crystal  space group  case  theory  remark  result
TlHF2  R-3m  -  DFT-LDA  -  mean atomic volume 18 Å^3/atom
HfFeAl5  P4/mmm  P = 2.5 GPa  r2SCAN meta-GGA  -  DOS near E_F (about ±0.2 eV) 0.358 states/eV per atom
TaPtGe  Pnma  -  HSE06 hybrid DFT  -  computed band gap E_g 0.0 eV
Ni2Se3S  C2/m  ordered, space group C2/m, 29% unlike pairs  MACE-MPA-0 (machine-learned potential)  doubtful: it includes the strain energy of another functional's geometry  relative energy taking the C2/m atomic ordering with 42% unlike-species pairs as zero -0.808 meV atom⁻¹